At the DFT (r2SCAN) level, Hg2BiBr (space group R-3m) (at 4 GPa) shows a density of states within about 0.2 eV of the Fermi level of 0.410 states/eV per atom and a mean Fermi velocity of 6.815 10⁵ m/s.
At the DFT (PBEsol) level, rhombohedral tantalum carbide Ta4C3 (space group R3m, No. 160) shows a density of states within about 0.2 eV of the Fermi level of 0.255 states/eV per atom.
At the DFT (PBEsol) level, orthorhombic Hf-Pt-Al compound HfPtAl2 (space group Pmc2_1, No. 26) (using the TiPtAl2 cell parameters) shows a density of states within about 0.2 eV of the Fermi level of 0.547 states/eV per atom.
According to DFT (r2SCAN), Tl2SbBi (space group P4/mmm) (-2% uniaxial strain along [001]) has a density of states within about 0.2 eV of the Fermi level of 0.448 states/eV per atom and a mean Fermi velocity of 6.768 10⁵ m/s.
According to DFT (PBEsol), hexagonal Cu6CSe (space group P-6m2, No. 187) has a density of states within about 0.2 eV of the Fermi level of 0.214 states/eV per atom.
According to DFT (r2SCAN), trigonal InVCSn (space group P3m1, No. 156) (at 0.5 gigapascals) has a density of states within about 0.2 eV of the Fermi level of 0.496 states/eV per atom, a mean Fermi velocity of 4.126 10⁵ m/s, a spin polarisation near the Fermi level of 36.32 % and a largest spin moment on one atom of 1.677 μB.
At the DFT (PBEsol) level, La2RuAlO6 (space group R-3) (-1% uniaxial strain along [0001]) shows a density of states within about 0.2 eV of the Fermi level of 0.446 states/eV per atom, a spin polarisation near the Fermi level of -88.37 %, a largest spin moment on one atom of 0.545 μB, an energy relative to the unstrained cell of 0.679 meV/atom and a uniaxial stress, positive in tension of -1.846 GPa.
At the DFT (PBEsol) level, monoclinic Ni-Ag-Sn compound Ni3Ag3Sn2 (space group Pm, No. 6) ((001) in-plane biaxial strain of +2.4%) shows a density of states within about 0.2 eV of the Fermi level of 0.493 states/eV per atom.